Within r2SCAN+SOC, a P-for-B substitution (P_B) in Sc2Rh5AlB2 (space group P4/mbm, tetragonal) (1/8 substitution) is found to have an energy of substitution of -0.17 eV. Within PBEsol, a Cd-for-vanadium substitution (Cd_V) in A15 V3Pd (1/24 substitution) is found to have an energy of substitution of 0.87 eV.